Simulation summary

Crystal & Symmetry & Theory & Computed smallest direct band-gap energy E$_{g}$,dir [eV] \\
\hline
GeAsSe & C2/m & rev-vdW-DF2 & 0.24 \\